Computed values

According to DFT-PBE, tetragonal Ba<sub>2</sub>LaCu<sub>2</sub>NbO<sub>8</sub> in P4/mmm, no. 123 (remark: doubtful) has a density of states within about 0.4 eV of the Fermi energy of 0.169 states/eV per atom.
At the GFN1-xTB (tight binding) level, monoclinic GeSi<sub>9</sub>C<sub>4</sub> in Cm, no. 8 shows a density of states within about 0.4 eV of the Fermi energy of 0.086 states/eV per atom.